Calculated properties

Q: What does r²SCAN+rVV10 give for one He atom in non-crystalline HfAl2O5 (bottleneck site of one supercell, within a ring formed by 4 Al and 4 O atoms, centred 1.26 Å from the closest atom of the undistorted network, shortest contact He···Al = 1.84 Å) (remark: a learned potential made the glass; bonds of the glass change)?
A: The diffusion jump length λ is 3.2 angstrom, the max. net displacement of a matrix atom in the diffusion jump is 0.3 angstrom, the ETS − E(shallower site) for that single hop at coarser settings is 0.55 eV and the single-hop migration barrier from the deeper site (coarser settings) is 1.54 eV.

Q: What does LAK ΔSCF on r²SCAN geometries give for the nearest metal to an H on metal at an O vacancy holding one H (charge +1) in amorphous mixed oxide of indium, gallium and zinc in the atomic proportions 4:2:3 (remark: not checked against measurements; a learned potential made the glass)?
A: The intersite spread in the chemical shift of the In 3d photoelectron binding energy (1σ, restricted to the 7 sites where that atom is In) is 0.35 eV.

Q: What does transition-state theory on r²SCAN+rVV10 give for the reaction [C4H7O]* + Ru(dmbd)(CO)3 → [C4H7O]Ru(dmbd)(CO)2* + CO (Ru(dmbd)(CO)3 = tricarbonyl(2,3-dimethylbutadiene)ruthenium) at a full inhibitor layer of butanal (bound by butanal → C4H7O* + ½ H2; 5.6 per nm²), less one molecule per cell, on bare TiN(100) (1.78 nm² cell, gas at 10 Pa) (remark: not checked against measurements; from a constrained structure, not a true saddle; its electronic state is in doubt; with estimated vibrations)?
A: The log10 of the first-order pre-exponential factor for reaction of the adsorbed species in s⁻¹ at 250 °C is 11.1 and the log k (base 10, k in s⁻¹) for the surface reaction from the adsorbed state at 250 °C is -24.5.

Q: What does ωB97M(2)//PBE0-D3(BJ) give for the gas-phase reaction Pd(iPrCp)2 → Pd(iPrCp) + iPrCp (remark: not checked against measurements; a ground state's spin is unsure)?
A: The ΔH_diss(298 K) of the bond is 271.4 kJ/mol.

Q: What does transition-state theory on CCSD(T)//PBE0-D3(BJ) give for the gas-phase reaction HfF4 + H2O → HfF3(OH) + HF (remark: not checked against measurements; the saddle lies below the separated products; the barrier from the reactants' complex may be much higher)?
A: The lg(k′/s⁻¹) at 200 °C and 100 Pa coreactant partial pressure, pseudo-first-order is 2.8, the lg(k′/s⁻¹) at 300 °C and 100 Pa coreactant partial pressure, pseudo-first-order is 2.9 and the lg(k′/s⁻¹) at 400 °C and 100 Pa coreactant partial pressure, pseudo-first-order is 3.0.

Q: What does B2GP-PLYP-D3(BJ)//ωB97X-D3(BJ) give for the gas-phase ion-pair formation e⁻ + GeH2(iBu) → GeH2⁻ + iBu⁺ (rearranged) + e⁻ (remark: not checked against measurements)?
A: The thermochemical threshold Eth(0 K) is 7.53 eV.

Q: What does r²SCAN give for an O atom (bonded to 2 In and 1 Ga; 1.70 Å from the defect) at interstitial H (charge -1; as a hydroxyl; nearest metals Zn at 2.5 Å, Zn at 2.6 Å, In at 2.6 Å, In at 2.8 Å and Ga at 2.9 Å) in amorphous InGaZnO4 (a-InGaZnO4) (remark: not checked against measurements; a learned potential made the glass; metals trap two of the electrons, and in HSE06 such forms are almost never as stable as charge +1; includes a lasting rearrangement of the glass; without the cell's charged background, about 0.2 eV higher per unit of positive charge; with the core hole its sign may differ)?
A: The initial-state ΔBE(O 1s) vs. the O mean in the defect-free film is -0.24 eV and the O 1s BE shift (initial state only, same atom, defective minus pristine) is 0.03 eV.

Q: What does detailed balance with unit sticking on r²SCAN+rVV10//rev-vdW-DF2 give for the Mo2N(001) slab (β phase, Mo/N termination) with Mo(C6H6)2 adsorbed (remark: the same calculation in rev-vdW-DF2 missed its lab check on binding energies)?
A: The log₁₀ of the desorption rate coefficient in s⁻¹ at 200 °C is -3.6, the log₁₀ of the desorption rate coefficient in s⁻¹ at 300 °C is 0.0 and the log₁₀ of the desorption rate coefficient in s⁻¹ at 400 °C is 2.5.

Q: What does RPBE//rev-vdW-DF2 give for BHOC(CF3)(CHC(CF3)(O))(a) → BOC(CF3)(CHC(CF3)(O))(a) + H(a) on ruthenium(0001) (remark: not checked against measurements)?
A: The ΔrE for separately adsorbed species is 0.04 eV.

Q: What does PBEsol at r²SCAN's lattice give for a C_i center in beta-trisilicon tetranitride (P63/m) (charge +4, Cs symmetry, local vibrational mode: the highest of 2, mainly a stretch of N-C)?
A: The vibrational frequency in the harmonic approximation is 1431 cm-1.

Task: estimate the rev-vdW-DF2 result for CH3CHCH2 adsorbed on (10-11)-oriented ε-TaN terminated by nitrogen atoms.
Answer: zero-point energy change on adsorption (ΔZPE) 0.01 eV, net Bader charge of the adsorbate -0.80 e, ΔWF on adsorption, 1.12 nm² per adsorbate -0.40 eV and ω_max of the adsorbate (harmonic) 3029 cm-1

Q: What does transition-state theory on r²SCAN+rVV10 give for one Xe atom in amorphous Si-O-C network in which 9% of the atoms are C and none are H (model stoichiometry Si42C10O64) (single-cell bottleneck in a ring containing 10 silicon, 1 carbon and 9 oxygen atoms, center-to-nearest-atom distance 2 Å in the pristine glass, closest approach 2.75 Å between Xe and O) (remark: not checked against measurements; the glass is a bond-switching model; may hold only below about 10^3 Pa; uncertain by an order of magnitude or more; a real film may be far more permeable)?
A: The log10 P at 25 °C for that cell (dilute-gas permeability P in mol/(m·s·Pa)) is -49.4.

Q: What does HSE give for hydrogen interstitial near the heterointerface of an amorphous ZrO2 film on amorphous Al2O3 (z = 2.7 Å into a-Al2O3 (z = 0 at interface 1), nearest bonded atoms 1 O at q = +1 and 1 Al at q = -1) (remark: one site in one model)?
A: The integrated spin density in charge state 0 is 1 μB, the IAO atomic charge of H for the defect in charge state 0 is 0.06 e and the largest atomic Hirshfeld spin population, on H, charge state 0 is 0.48 μB.

Q: What does r²SCAN+rVV10 give for a free-standing (011) film of 5 cation layers cut from antipolar orthorhombic (Pbca) ZrO2 (indexed on a 10.1 × 5.3 × 5.1 Å cell, bare) (remark: not checked against measurements; the k-mesh can miss a band edge)?
A: The E_vac − E_CBM(bulk) averaged over both faces is 2.46 eV.

Task: estimate the rev-vdW-DF2 result for the reaction Ir(C2H4)2Cp(g) + 5/2 CH3CH(CH3)OH(g) → Ir(s) + 5/2 CH3C(CH3)O(g) + 9/2 C2H4(g) (remark: this method missed its lab check, putting depositions too far uphill).
Answer: electronic contribution to the reaction energy 1.64 eV, free energy of reaction, ΔGr, at 200 °C and a partial pressure of 1 bar for each gas -1.68 eV, free energy of reaction, ΔGr, at 300 °C and a partial pressure of 1 bar for each gas -2.29 eV and free energy of reaction, ΔGr, at 400 °C and a partial pressure of 1 bar for each gas -2.90 eV

Q: What does RPBE//r²SCAN+rVV10 give for the reaction Ta(NtBu)(NMe2)3 → Ta(NMe2)3* + NtBu* (Ta(NtBu)(NMe2)3 = (tert-butylimido)tris(dimethylamido)tantalum) on clean W(110) (1.13 nm² of surface per supercell) (remark: not checked against measurements)?
A: The adsorbed-product state energy with respect to the isolated reactants (with annealing of the surface) is -1.30 eV.